Simulation summary

Calculations on francium silver copper telluride (FrAgCu2Te2) (#12) with DFT-r2SCAN yield a static permittivity of 7.1.

With DFT-PBEsol, we obtain for KPdO6Br (#149) a bulk modulus of 60 GPa.